Calculated properties

Compound	Case	Functional	Remark	Result
non-crystalline SiO₂ with 4.1 surface OH groups per square nanometer	MoOCl4 adsorbed on a full inhibitor layer of acetic acid (bound by AcOH + OH* → C2H3O2* + H2O; 3.4 per nm²), 1.45 nm² cell, gas at 10 Pa	transition-state theory on r²SCAN+rVV10	not checked against measurements; one patch of a glass that a learned potential made; the slab has a lower form; with estimated vibrations	log10 of the equilibrium fractional coverage by the intact molecule at 400 °C, ignoring reactions -6.1
hydroxylated anatase TiO₂(001) (4.7 terminal OH per nm²) with adsorbed N₂H₄	coverage 0.78 per nm², intact	RPBE-D3//r²SCAN+rVV10	not checked against measurements; the real surface's reconstruction is left out	binding energy to the surface (negative if bound) -0.90 eV
initially bare monoclinic HfO2(-111), then modified (O replaced by 2 F: 5.3 per nm²)	recoil ejection of HfF from the surface, kick along the outward normal to the group HfF as a whole, which has 3 Hf-O and 4 Hf-F bonds to the surface and whose Hf lies 1.86 Å below the highest atom, 1.31 nm² cell at 0 K	HSE06 on r²SCAN geometries	not checked against measurements	energy required to fully detach neutral HfF without re-optimisation of either fragment 20.82 eV
gaseous Ni(CO)3(NCMe)	name: (acetonitrile)tricarbonylnickel	ωB97X-D3(BJ)	-	ZPVE 1.933 eV
N adlayer on the Pt(111) surface	1.29 nm² cell	RPBE//rev-vdW-DF2	-	average formation energy per adsorbate at a coverage of 11.7 nm⁻², relative to gas-phase N₂ 1.65 eV; average formation energy per adsorbate at a coverage of 14.8 nm⁻², relative to gas-phase N₂ 1.89 eV
amorphous In-Ga-Zn-O (In:Ga:Zn = 4:2:3)	O atom (bonded to 4 In; 3.71 Å from the defect) at an O vacancy holding one H (charge +1; as H on metal; the missing O was bonded to 2 In and 2 Zn; nearest metals Zn at 1.8 Å, Zn at 1.9 Å, In at 2.0 Å, In at 2.6 Å and In at 3.7 Å)	LAK on r²SCAN geometries	such values missed their lab check; a learned potential made the glass	C_Q(¹⁷O) 2.91 MHz
slab model of the monoclinic ZrO₂ (111) surface (P21/c, free-standing, 8 cation layers)	with 4 H2O taken up on each face per 49 Å² cell	r²SCAN+rVV10	not checked against measurements; sensitive to the arrangement of H; the k-mesh can miss a band edge	mean ionization potential (IP) of the top and bottom surfaces 6.42 eV; depth of the conduction band minimum below the vacuum level, averaged over both faces 2.21 eV; theoretical E_gap (counting any surface states) 4.2 eV
gas-phase reaction NbBr5 + H2O → NbBr4(OH) + HBr	-	ωB97M-V//PBE0-D3(BJ)	not checked against measurements; the barrier from the reactants' complex may be much higher	one-step enthalpic barrier at 298 K, measured from the isolated reactants 17.9 kJ/mol; single-step activation free energy from separated reactants at 298 K and 1 bar 61 kJ/mol; single-step activation free energy from separated reactants at 500 K and 1 bar 91 kJ/mol; single-step activation free energy from separated reactants at 700 K and 1 bar 120 kJ/mol
reaction P2* → 2 P* on Al-terminated γ-TiAl(110)	-	harmonic transition-state theory on RPBE//rev-vdW-DF2	-	log₁₀ of the forward rate constant k_f (s⁻¹) at 200 °C 7.8; log₁₀ of the forward rate constant k_f (s⁻¹) at 300 °C 8.8; log₁₀ of the forward rate constant k_f (s⁻¹) at 400 °C 9.4; lg(k_rev/s⁻¹) at 300 °C, site-normalised, unit coverages 9.6
a-InZnO (In:Zn = 1:2)	metal with a share of the trapped electrons at an O vacancy (charge 0)	HSE06 ΔSCF on r²SCAN geometries	not checked against measurements; a learned potential made the glass; some sites may ionize in a larger cell; some sites aren't minima in HSE06; some sites include a lasting rearrangement of the glass	In 3d core-level shift (CLS) averaged over 10 In sites and referenced to the mean In binding energy in the defect-free film -0.30 eV; In 3d CLS (min. of 10 In sites, site BE minus average In BE in the defect-free film) -0.77 eV; highest In 3d core-level shift among 10 In sites, relative to the mean In 3d binding energy of the defect-free film 0.27 eV; dispersion (1 s.d.) of indium 3d core-level shifts among the 10 such sites occupied by indium 0.39 eV; mean In 3d core-level binding-energy shift over the 4 sites bonded to 3 O (relative to the In mean in the defect-free film) -0.09 eV; mean In 3d core-level binding-energy shift over the 3 sites bonded to 4 O (relative to the In mean in the defect-free film) -0.27 eV
bare α-Al2O3(1-102)	recoil ejection of O from the surface, kick along the outward normal to the O atom, which has 3 O-Al bonds to the surface and is outermost, 1.22 nm² cell at 0 K, one trajectory after a recoil of 11.69 eV	r²SCAN molecular dynamics	-	outward normal displacement of O at t = 58.03 fs 3.58 Å; outward normal displacement of O at t = 73.91 fs 4.08 Å
gaseous MnI3	name: manganese triiodide	B2GP-PLYP-D3(BJ)//ωB97X-D3(BJ)	not checked against measurements; lacks the spin-orbit correction	ionization energy without geometry relaxation 9.20 eV
a-Si₃N₄ with 4.3 NH₂/nm² and 4.3 NH/nm²	reaction N-H* + MoO2Cl2 → N-MoO2Cl* + HCl at a full inhibitor layer of acetic acid (bound by AcOH + NH2* → C2H3O2* + NH3; 4.3 per nm²), 1.16 nm² cell, gas at 10 Pa	transition-state theory on HSE06-D3(BJ)//r²SCAN+rVV10	not checked against measurements; its edge-sharing tetrahedra may be unusually reactive; one patch of a glass that a learned potential made; the slab has a lower form; with estimated vibrations	Arrhenius activation energy at 400 °C, relative to the adsorbed state 1.51 eV; decadic logarithm of the rate coefficient in s⁻¹ for reaction out of the adsorbed state at 400 °C 1.9; log10 of the reverse rate constant in s⁻¹ at 400 °C 7.2; Arrhenius activation energy for desorption of the gaseous product at 400 °C 0.31 eV; log10 k_des (k_des in s⁻¹) for the gaseous product at 400 °C 12.7; decadic logarithm of the reaction probability per incident molecule at 400 °C -6.9
cyclo[CCH(O)CH₂CH₂CCHCH₂CH₂]* + O* → cyclo[CCH(O)CH₂CH₂CCHCH₂CH]* + OH* on Ir(111)	-	harmonic transition-state theory on r²SCAN+rVV10//rev-vdW-DF2	the same calculation in rev-vdW-DF2 missed its lab check on barriers	log10 of the forward rate constant in site⁻¹ s⁻¹ at 200 °C and unit coverages 3.3; log10 of the forward rate constant in site⁻¹ s⁻¹ at 300 °C and unit coverages 5.0; log10 of the forward rate constant in site⁻¹ s⁻¹ at 400 °C and unit coverages 6.3; lg(k_rev/s⁻¹) at 300 °C, site-normalised, unit coverages 1.8
InGaZnO₄ with an amorphous structure	Zn atom (bonded to 4 O; to 5 O without the defect; 3.73 Å from the defect) at interstitial H (charge -1; as H on metal; nearest metals Zn at 1.7 Å, In at 1.8 Å, Zn at 2.8 Å, In at 2.8 Å and Ga at 2.9 Å)	r2SCAN	not checked against measurements; a learned potential made the glass; usually not the lowest form at this charge; without the cell's charged background, about 0.2 eV higher per unit of positive charge; with the core hole its sign may differ	initial-state Zn 1s core-level binding energy shift relative to the Zn average in the defect-free film 0.02 eV; initial-state Zn 1s core-level binding energy shift relative to the same atom in the defect-free structure -0.01 eV
Ru(0001) with adsorbed RuHOF₃	-	RPBE//rev-vdW-DF2	the same calculation in rev-vdW-DF2 missed its lab check	formation energy relative to Ru(s), HF(g), H₂O(g) and H₂(g) 1.16 eV